* Rb2Cs2Au8As3P in C222: DFT (r2SCAN) (remark: doubtful) electron effective mass 0.30 m0
* Ca3SeC3 in P-6m2: TASK (remark: doubtful) electron effective mass 1.31 m0
* rhombohedral F₂NpO₂ in R3̄m, No. 166, sheet, 3 ML: HSE06+D3(BJ) (remark: doubtful) electron effective mass 6.76 m0
* monoclinic N₂S₂Sr₅ in C2/m, No. 12: DFT (r2SCAN) electron effective mass 0.32 m0
* monoclinic Ca₄MgO₆Sr in C2/m, No. 12: DFT (PBEsol) (remark: doubtful) electron effective mass 0.58 m0
* monoclinic Cl₃Co in C2/m, No. 12, sheet, 2 ML: rVV10 (remark: doubtful) electron effective mass 4.58 m0
* orthorhombic BiIrS in Pca2₁, No. 29: HISS+SOC electron effective mass 0.74 m0
* tetragonal Ag₂I₄Mg in I4̄2m, No. 121: DFT (PBEsol) electron effective mass 0.23 m0